Calculated properties

| Formula | Symmetry | Functional | Orbital moments (spins along [1 −0.85 0], Co) [μB] | Orbital moments (spins along [1 −0.85 0], Ru) [μB] | Orbital moments (spins along c, Ru) [μB] |
|---|---|---|---|---|---|
| orthorhombic LaCoRu2B2 | Cmmm | r2SCAN with spin–orbit coupling | 0.036 | 0.004 | 0.008 |